DFT results

formula & space group & case & functional & specific surface energy [J/m^2] \\
\hline
orthorhombic ZnFeSnO4(101) surface & Imma & top layer half a layer of Fe, then Zn & r²SCAN & 1.05 \\
tetragonal La2GeS(001) surface & I4_1/amd & top layer La2GeS, then La2GeS & r²SCAN+rVV10 & 0.79 \\
monoclinic Zr8CN2(110) surface & C2/m & top layer half a layer of C, then Zr & r²SCAN & 2.06 \\
pyrochlore Y2Ti2O7(110) surface & Fd-3m & top layer half a layer of YTi, then 2 O & r²SCAN & 1.09 \\
orthorhombic LaFeO3(100) surface & - & top layer 2 O, then La & r²SCAN+U & 1.22 \\
rhombohedral Y4PdAg2Ga(10-11) surface & R-3m & top layer half a layer of Pd, then Y & r²SCAN & 1.27 \\
orthorhombic ordered MgTe0.75S0.25(110) surface & Pmn2_1 & top layer MgS, then MgTe & r²SCAN+rVV10 & 0.51 \\
Ba2CuF6 & I4/mmm & (102) surface, ending in half a plane of F over Ba & r²SCAN & 0.56 \\
hexagonal La3WO6(BO3) & P6_3 & (11-20)-oriented surface, top layer La, then La and 2 O & r²SCAN & 0.98 \\
monoclinic RhSnS(001) surface & P2_1/c & top layer Sn, then RhS & r²SCAN & 0.93 \\
ZrNiSi & Pnma & (001) surface, ending in Zr over Si & r²SCAN & 2.65 \\
monoclinic CuAs2O6(100) surface & C2/c & top layer O, then O, As and O & r²SCAN & 0.58 \\
orthorhombic Ca3Au3In(101) surface & Pnma & top layer 2 Au, then Au & r²SCAN & 0.84 \\
NiAs-type CrTe(10-12) surface & P6_3/mmc & top layer Te, then 2 Cr & r²SCAN & 0.45 \\
hexagonal CaAuSb(10-10) surface & P6_3mc & top layer AuSb, then 2 Ca & r²SCAN & 0.87 \\
GaAlF6 & R-3 & (11-20) surface, ending in 2 F over F & r²SCAN & 0.98 \\